DFT results

[PBEsol] wurtzite Al0.67Sc0.33N with substitutional Be (8.33% of cations) and substitutional O (8.33% of anions), single-domain, fully relaxed Al28Sc16Be4N44O4 supercell, one special quasi-random structure (remark: not checked against measurements): elastic constant C11 = 256 GPa, elastic constant C12 = 125 GPa, elastic constant C13 = 107 GPa, elastic constant C33 = 164 GPa, elastic constant C44 = 90 GPa
[PBEsol] wurtzite GaN, (0001) film at -2% biaxial strain, single domain (remark: not checked against measurements): elastic constant C11 = 377 GPa, elastic constant C12 = 158 GPa, elastic constant C13 = 102 GPa, elastic constant C33 = 425 GPa, elastic constant C44 = 88 GPa
[r²SCAN+rVV10] polar o-ZrO2 with 6.25% of the cations replaced by Nd and 1.56% of the O sites left vacant as compensation, mechanically free, single Zr30Nd2O63 SQS, monodomain, long axis as 1, polarization as 3, sign of P taken from the fluorite reference (remark: not checked against measurements): elastic constant C11 = 347 GPa, elastic constant C22 = 359 GPa, elastic constant C33 = 354 GPa, elastic constant C23 = 119 GPa, elastic constant C13 = 107 GPa, elastic constant C12 = 137 GPa
[r2SCAN] w-GaN:B with B at 8.33% of cation sites, (0001) film, -3% epitaxial strain, one Ga44B4N48 SQS supercell, single-domain state (remark: not checked against measurements): elastic constant C11 = 441 GPa, elastic constant C12 = 185 GPa, elastic constant C13 = 112 GPa, elastic constant C33 = 454 GPa, elastic constant C44 = 99 GPa